Calculated properties

reaction O2* → 2 O* on Ru(10-15) precovered with 2.4 Me-amd per nm², 1.69 nm² cell, Me-amd: N,N'-dimethylacetamidinate by harmonic transition-state theory on RPBE//rev-vdW-DF2 => log10 of the reverse reaction rate per site in s⁻¹ at unit coverages and 300 °C -16.1
glassy Ga2O3, Ga atom (bonded to 4 O; 3.45 Å from the defect) at an O vacancy with one H 3.0 Å away (charge -1; as H on metal; the missing O was bonded to 3 Ga; the metals nearest to the vacant site are Ga at 1.5 Å, Ga at 1.8 Å, Ga at 2.3 Å, Ga at 3.2 Å and Ga at 3.5 Å) by r²SCAN (remark: not checked against measurements; a learned potential made the glass; metals trap two of the electrons; without the cell's charged background, about 0.2 eV higher per unit of positive charge; with the core hole its sign may differ) => initial-state chemical shift of the Ga 1s binding energy from its mean in the defect-free film -0.62 eV, defect-induced initial-state shift in the Ga 1s binding energy of the same atom -0.03 eV
heavily Ta-doped α-Ga2O3 (R-3c), [Ta] = 6.5×10²⁰ cm⁻³ (1.56% of Ga sites), neutral dopants repeated periodically, r2SCAN lattice constants of the undoped host, site symmetry 1, SOC neglected by r²SCAN (remark: not checked against measurements) => calculated host Eg without dopants 3.513 eV
Si(111), with one H on each top Si atom, etch step (*Si)3Si(OCH3) + HF(g) → (*Si)2SiF(OCH3) + *SiH (HF breaking the Si-Si back bond), 1.15 nm² cell by transition-state theory on r2SCAN+rVV10 (remark: this method missed its lab check on barriers) => log₁₀ of the barrier-crossing rate (s⁻¹ per free site) from the gas phase at 25 °C and 1 Torr -20.0, log₁₀ of the barrier-crossing rate (s⁻¹ per free site) from the gas phase at 250 °C and 1 Torr -10.2, log₁₀ of the barrier-crossing rate (s⁻¹ per free site) from the gas phase at 600 °C and 1 Torr -4.8, log10 k (k in s⁻¹, reaction from the adsorbed state, 25 °C) -17.3, log10 k (k in s⁻¹, reaction from the adsorbed state, 250 °C) -4.5, log10 k (k in s⁻¹, reaction from the adsorbed state, 600 °C) 2.3
Ru(C6H6)(chd) adsorbed on Al-terminated RuAl(100) precovered with 22.3 Ru per nm², 1.61 nm² cell, chd: 1,3-cyclohexadiene by RPBE//rev-vdW-DF2 (remark: the same calculation in rev-vdW-DF2 missed its lab check on clean surfaces; the surface itself rearranges; an adsorbate's ring lies on the surface, and has nearly left its metal; it may split as it lands; the search may have missed a lower arrangement of the layer; it binds differently on the clean surface) => coverage-induced change in adsorption energy from the clean surface (positive if weaker) -4.08 eV
NH2 on CH2CHCH2-precovered Rh(211) (2.8 CH2CHCH2/nm²), simulation cell of 1.07 nm² in the surface plane by r2SCAN+rVV10//rev-vdW-DF2 (remark: the same calculation in rev-vdW-DF2 missed its lab check on clean surfaces; the slab's lower magnetic state isn't used) => formation energy (reference species: NH3(g), H2(g)) -0.61 eV, coverage-induced change in adsorption energy from the clean surface (positive if weaker) 0.47 eV
hydroxylated α-Al2O3(0001) slab bearing 15.3 bridging OH per square nanometer of surface, band of the C-C stretch of CH bonded to two C (mixed with the bend of CH bonded to two C; the highest in wavenumber of 3 such; 2 modes per cell) at the reacting site after the step O-H* + SiPh(OMe)3 → O-SiPh(OMe)2* + MeOH, lateral cell size 1.4 nm² by rev-vdW-DF2 (remark: such values missed their lab check in r2SCAN+rVV10; the product may have lower forms) => intensity-weighted harmonic frequency ΣI_iω_i/ΣI_i 1579 cm⁻¹
amorphous Ga-Zn-O with Ga:Zn = 1:1, O atom (bonded to 1 Ga and 2 Zn at 1.79 to 1.99 Å), no defects, quench #4 by HSE06 on r2SCAN geometries (remark: such values missed their lab check; a learned potential made the glass; the sign means little, as η is near 1) => nuclear quadrupole coupling constant C_Q of ¹⁷O 5.26 MHz
initially bare Nb(110), after adsorbing 3.3 S per nm², reaction 1/2 S2(g) → S(surface), 0.92 nm² cell by rev-vdW-DF2//r2SCAN+rVV10 (remark: r2SCAN+rVV10 missed its lab check) => mean energy change of the reaction on going from zero to this coverage -4.15 eV, incremental reaction energy, averaged from 1.1 per nm² up to this coverage -4.16 eV
α-cristobalite SiO2(101) with 2.4 OSiMe3 and 2.4 OH per nm², C atom (in C5H5F3O2; bonded to O and 2 C, and to C of the surface) of reacted trifluoroacetylacetone (enol) (turned into C6H8F3O2 (with CH3 from the slab, on Si)), coverage 0.61 per nm² by HSE06 ΔSCF on r2SCAN+rVV10 geometries (remark: its lab check passed, but had no case like this; one of several forms of this termination; other products may be lower) => C 1s BE (vs. E_vac of the adsorbate-free surface, one-point calibration to experiment) 292.20 eV
bulk La2O3 [P-3m1], etch reaction 1/2 La2O3(s) + 3 HCl(g) + CO(g) → LaCl3(CO)(g) + 1.5 H2O(g) by r2SCAN+rVV10 => overall reaction energy, normalized per atom removed 0.00 eV
dissociation of adsorbed SiH3N(CH3)2 into adsorbed N(CH3)2 and SiH3 on the (110) surface of tetragonal MoSi2, Mo/Si-terminated by r2SCAN+rVV10//rev-vdW-DF2 (remark: the same calculation in rev-vdW-DF2 missed its lab check) => ETS − EIS, with the adsorbed reactant as initial state 0.91 eV, Ea,app (from the gas-phase reactant) -0.99 eV
amorphous In-Zn oxide (In:Zn = 1:3), O atom (bonded to 4 Zn; 2.41 Å from the defect) at interstitial H (charge -1; as a hydroxyl; nearest metals Zn at 2.4 Å, Zn at 2.4 Å, Zn at 2.7 Å, Zn at 2.8 Å and Zn at 2.9 Å) by r²SCAN (remark: such values missed their lab check; a learned potential made the glass; it may ionize in a larger cell; metals trap two of the electrons, and in HSE06 such forms are almost never as stable as charge +1; includes a lasting rearrangement of the glass) => nuclear quadrupole coupling constant C_Q of ¹⁷O -1.64 MHz, ηQ 0.47
aqueous cleavage of the Si-O bond of Si(OH)2-O in the ring Si(OH)2O(SiH2O)3 (a cluster model of SiO2) by HF2⁻ with NH4⁺, 3 additional explicit water molecules, 1 M preassociated etchant, associative pathway by PBE0-D3(BJ)/SMD//B3LYP-D4 (remark: this method missed its lab check) => complexation free energy at 25 °C (reactant complex minus separated reactants) 9.5 kJ/mol, Gibbs free energy of the first transition state (Si-F bond formation and H transfer) relative to the separated reactants at 25 °C 48.8 kJ/mol, G_rel of the 1st intermediate (adduct, T = 25 °C, referenced to separated reactants) 34.1 kJ/mol, Gibbs free energy of the second intermediate (adduct) relative to the separated reactants at 25 °C 46.9 kJ/mol, Gibbs free energy of TS3 (Si-O bond cleavage) relative to the separated reactants at 25 °C 48.8 kJ/mol, free energy of the product complex with respect to the isolated reactants at 25 °C 7.4 kJ/mol
the reaction Mo((CH3)3CN)2(N(CH3)2)2* → Mo((CH3)3CN)2(N(CH3)2)* + N(CH3)2* on Mo(321) precovered with 5.4 CO per nm², 1.67 nm² cell by harmonic transition-state theory on RPBE//rev-vdW-DF2 (remark: the barrier may be far too high, as the path may not begin at the reactant's lowest pose; may be too fast, as any rise to the separated fragments isn't counted; the reactant is unbound in this method, so this means little) => log10(kf/s⁻¹) at 200 °C 1.8, log10(kf/s⁻¹) at 300 °C 3.5, log10(kf/s⁻¹) at 400 °C 4.6
4H-SiC [P63mc], Os on Si's site, 4H polytype, charge +1, spin 1/2, on the quasi-cubic site of Si, about Cs symmetry, nucleus: Si with 4 C at 1.87 to 1.90 Å, 3.14 Å from the atom with the most spin, mean of 2 alike by DD-PBE0 on HSE06 geometries => Voronoi atomic spin population ρ 0.016 electrons
reaction AlH3(N(CH3)3)* → AlH2(N(CH3)3)* + H* on Al/Cu-terminated θ-CuAl2(101) by rev-vdW-DF2 (remark: this method puts whole depositions too far uphill; a bond is so stretched that an adsorbate may be little more than its pieces) => reaction energy for separately adsorbed reactants and products -0.29 eV
Si0.5Ge0.5(100):OH,H with OH at the Si and H at the Ge of each dimer, alternating sides of the row, recoil ejection of GeH from the surface, 8.068 eV outward normal kick, whole GeH moiety, anchored by 2 Ge-Ge and 1 Ge-Si back-bonds, Ge 2.09 Å below the highest atom, 1.22 nm² cell, 0 K, 1 trajectory by r2SCAN molecular dynamics => potential energy change at 138.87 fs 5.84 eV, potential energy change at 173.37 fs 6.12 eV
HI* → H* + I* bond scission on Si-terminated TaSi2 (10-12) pre-covered with 6.5 I nm⁻², simulation cell of 1.53 nm² in the surface plane by harmonic transition-state theory on optB88-vdW//rev-vdW-DF2 (remark: the same calculation in rev-vdW-DF2 missed its lab check on clean surfaces' barriers; the surface itself rearranges; an adsorbed state may be short-lived; the barrier may be too high, as the path starts above the reactants' lowest state; the layer rearranges into a higher form than its reference, and a lower one may exist; the search may have missed a lower arrangement of the layer) => log10(kf/s⁻¹) at 200 °C 0.8, log10(kf/s⁻¹) at 300 °C 2.8, log10(kf/s⁻¹) at 400 °C 4.2
elementary step TiBr4(ads) + SiI3(ads) → TiBr3(ads) + SiBrI3(ads) on Si/Ti-terminated C54 TiSi2(131) (a < b < c axis setting) by harmonic transition-state theory on optB88-vdW//rev-vdW-DF2 (remark: the same calculation in rev-vdW-DF2 missed its lab check on barriers; a reactant or product has no intact minimum; further bonds break past the saddle) => log10 of the forward rate constant in site⁻¹ s⁻¹ at 200 °C and unit coverages 2.5, log10 of the forward rate constant in site⁻¹ s⁻¹ at 300 °C and unit coverages 4.3, log10 of the forward rate constant in site⁻¹ s⁻¹ at 400 °C and unit coverages 5.5
bare monoclinic HfO2(001), O atom (bonded to C, and to Hf of the surface) of intact adsorbed HCOOH, coverage 0.95 per nm² by HSE06 ΔSCF on r2SCAN+rVV10 geometries (remark: not checked against measurements; the surface is metastable, as it has a lower form; at best metastable, as a reacted form is lower; a bond of the surface opens) => ΔBE(O 1s) vs. O bonded to C in HCOOH(g) -1.48 eV
pristine monoclinic ZrO2(-111), etch step *ZrF + HF(g) → *ZrF-F + H (on 1 O), where F is shared with Zr (HF splitting its H-F bond; once the site has reacted with 1 HF), lateral cell area of 1.33 nm² by r2SCAN+rVV10 (remark: not checked against measurements) => adsorption energy of the reactant in the initial state, negative when bound -1.24 eV, ΔE_rxn (separated reactants → product) -1.56 eV
gaseous Ge(CH2SiMe3)Cl3, name: trichloro(trimethylsilylmethyl)germane by G0W0@ωB97X-D3(BJ)//ωB97X-D3(BJ) (remark: not checked against measurements) => vertical ionization energy from occupied level 15 (counted from the HOMO, degenerate levels as one) 22.4 eV, vertical ionization energy from occupied level 16 (counted from the HOMO, degenerate levels as one) 23.5 eV, vertical ionization energy from occupied level 17 (counted from the HOMO, degenerate levels as one) 24.8 eV, vertical ionization energy from occupied level 18 (counted from the HOMO, degenerate levels as one) 26.1 eV
supported Re_3 cluster on θ-TaN(0001) terminated by a complete NH layer at the next N positions, most stable configuration found, no reaction with the surface by PBEsol (remark: the same calculation in r2SCAN+rVV10 missed its lab check; a much lower form may have been missed; rests on an intact structure that is metastable against reacting with the surface; an idealized termination) => energy gain per atom on clustering of isolated adatoms (positive if clustering is favorable) 1.39 eV, single-atom removal energy, referenced to an isolated adatom on the surface 2.98 eV, energy per atom relative to the bulk metal 3.32 eV, average energy per atom needed to remove all atoms of the cluster from the surface to vacuum as free atoms 5.46 eV